Simulation summary

Crystal	Symmetry	Case	Theory	Remark	Calculated bandgap energy [eV]	observed
Pt4Ti3	I4/mmm	uniaxial strain ε = -0.8% along [100]	HSE	-	0.0	-
BeCd3SeTe3	R3m	-	HSE	-	1.4	-
Ag2BrCl	Cmmm	-	GFN1-xTB (tight binding)	doubtful: it relaxed to a cell whose proportions differ from the given one's by over 8%	2.5	-
S3Se3Sn2Ti	R3	-	HSE	-	0.7	-
YCuOSe	P4/nmm	-	MS-PBEl	-	1.5	optical gap 2.58 eV (tetragonal, powder, direct, diffuse reflection)
strontium thioaluminate	I422	ε_biax = +1.6% in the (110) plane, all other strains zero	r²SCAN	-	4.3	-
Hf2VAu	P4/mmm	-	LDA (VWN)	-	0.0	-
FeRuSnZr	F-43m	-	HSE	-	1.3	-